Simulation summary

r²SCAN run on amorphous-phase In2O3, O atom (bonded to 4 In; 2.98 Å from the defect) at an O vacancy with one H 2.5 Å away (charge -1; as H on metal; the missing O was bonded to 3 In; the metals nearest to the vacant site are In at 1.7 Å, In at 2.0 Å, In at 2.5 Å, In at 3.3 Å and In at 4.0 Å) (remark: such values missed their lab check; a learned potential made the glass; it may ionize in a larger cell; metals trap two of the electrons, and in HSE06 such forms are almost never as stable as charge +1) finished: ¹⁷O quadrupole coupling C_Q (eQV_zz/h) = 1.82 MHz, η_Q = 0.50